First-principles data

formula, symmetry, theory, theoretical electronic band gap [eV], experiment
Hg6Bi2Te9, "Cm, monoclinic", r2SCAN+D4, 0.6, -
SbB2O4F, P31, DD-r2SCANH with spin-orbit coupling, 6.9, -
Cu2Mg4Ba3Ge6, "I4/mmm, tetragonal", r2SCAN, 0.0, -
AlF3, Fd-3m, HSE06, 10.4, AlF3 (R-3c): band gap = 11.0 eV (approximate value)
BiB2O3F3, "P1, triclinic", HSE06, 7.2, -
MnMgCaN2, "P-3m1, trigonal", HSE06, 1.6, -
Ir3GaSe5, "Pmn21, orthorhombic", r2SCAN+rVV10, 0.4, -
wulfenite (MoPbO4), "I41/a, tetragonal", HSE06+D3, 3.8, -
CsIO4, "I41/a, tetragonal", G0W0 with spin-orbit coupling, 6.3, -
RhGa3O6, "R3, rhombohedral", r2SCAN+rVV10, 2.4, -
SrNi2P4, I4/mmm, r2SCAN, 0.0, -
Si2OF6, "C2/m, monoclinic", r2SCAN+D4, 8.1, -